Calculations on PdZnZr₂ (P4/mmm) with r²SCAN yield a ρ × λ (worst axis) of 12.8 ×10⁻¹⁶ Ω m². Calculations on Ag₄AuF₅ (Immm) with r²SCAN yield a ρ × λ (worst axis) of 691 ×10⁻¹⁶ Ω m². Calculations on Au₅Cr (C2/m) with r²SCAN yield a ρ × λ (worst axis) of 19.1 ×10⁻¹⁶ Ω m². Calculations on Ag₆AuBa₂Zn (C2/m) with r²SCAN yield a ρ × λ (worst axis) of 43.2 ×10⁻¹⁶ Ω m². Calculations on MoTa₃W₂ (P4/mmm) with r²SCAN yield a ρ × λ (worst axis) of 9.69 ×10⁻¹⁶ Ω m². Calculations on TiFe12 (I4/mmm) with r²SCAN yield a ρ × λ (worst axis) of 16.8 ×10⁻¹⁶ Ω m² and a degree of transport spin polarisation of 69 %. Calculations on ZrV3B4 (Pmm2) with r²SCAN yield a ρ × λ (worst axis) of 32.4 ×10⁻¹⁶ Ω m². Calculations on Mg₄Pt₂Y (P4₂/mnm) with r²SCAN yield a ρ × λ (worst axis) of 17.7 ×10⁻¹⁶ Ω m². Calculations on Ag₂La₂Mg₃ (C2/m) with r²SCAN yield a ρ × λ (worst axis) of 32.6 ×10⁻¹⁶ Ω m² and a degree of transport spin polarisation of 8 %. With r²SCAN, we obtain for CoPd12Pt3 (P4/mmm) a ρ × λ (worst axis) of 8.48 ×10⁻¹⁶ Ω m² and a degree of transport spin polarisation of 5 %. Calculations on AlCuZn (Pnma) with r²SCAN yield a ρ × λ (worst axis) of 12.8 ×10⁻¹⁶ Ω m². Calculations on Ga₃InNb₁₂ (Pmmm) with r²SCAN yield a ρ × λ (worst axis) of 12.3 ×10⁻¹⁶ Ω m². Calculations on ZrTi6Sb6 (P6/mmm) with r²SCAN yield a ρ × λ (worst axis) of 26.3 ×10⁻¹⁶ Ω m². With r²SCAN, we obtain for Al₄Ba₂MgZn₃ (P-4m2) a ρ × λ (worst axis) of 21.0 ×10⁻¹⁶ Ω m². With r²SCAN, we obtain for AlHfScZr (Pmmm) a ρ × λ (worst axis) of 16.8 ×10⁻¹⁶ Ω m². Calculations on C₂CoZr₄ (Cmcm) with r²SCAN yield a ρ × λ (worst axis) of 61.6 ×10⁻¹⁶ Ω m². With r²SCAN, we obtain for Cd₂Eu₄PbTl (P4/mmm) a ρ × λ (worst axis) of 36.7 ×10⁻¹⁶ Ω m². Calculations on In₁₂Mg₇Sn (R-3) with r²SCAN yield a ρ × λ (worst axis) of 16.1 ×10⁻¹⁶ Ω m². With r²SCAN, we obtain for FeSn₂Y (P-1) a ρ × λ (worst axis) of 92.4 ×10⁻¹⁶ Ω m². With r²SCAN, we obtain for Al₃Hf₂ (Fdd2) a ρ × λ (worst axis) of 25.7 ×10⁻¹⁶ Ω m². With r²SCAN, we obtain for In₃N₃Nb₂Ti₄ (C2/c) a ρ × λ (worst axis) of 32.6 ×10⁻¹⁶ Ω m². Calculations on Fe₃GeNb₂ (P6₃/mmc) with r²SCAN yield a ρ × λ (worst axis) of 25.4 ×10⁻¹⁶ Ω m². With r²SCAN+rVV10, we obtain for Ca₃GaP (Pnma) a ρ × λ (worst axis) of 553 ×10⁻¹⁶ Ω m². Calculations on NiPdV₂ (P4/mmm) with r²SCAN yield a ρ × λ (worst axis) of 9.94 ×10⁻¹⁶ Ω m².